rev-vdW-DF2//r²SCAN+rVV10 predicts that the reaction O-H* + InMe3 → O-InMe2* + CH4 (first ligand exchange) on amorphous SiO2 with 4.1 OH per nm² (1.45 nm² cell) (remark: not checked against measurements; one patch of a glass that a learned potential made) has an adsorption energy before reaction (negative if bound) of -0.68 eV, a reaction energy (from the separated reactants to the separated products) of -1.86 eV, a reaction energy (from the separated reactants to the adsorbed products, before desorption) of -1.94 eV and a desorption energy of the gaseous product of 0.08 eV.
r²SCAN+rVV10 gives the reaction SiH2I2(g) → SiH2I* + I* (dissociative adsorption) at the two atoms of one dimer (bare Si and bare Si) on otherwise Cl-covered Si(001)-2×1 (2.36 nm² cell) (remark: not checked against measurements) an adsorption energy before reaction (negative if bound) of -0.94 eV and a reaction energy (from the separated reactants to the product) of -2.50 eV.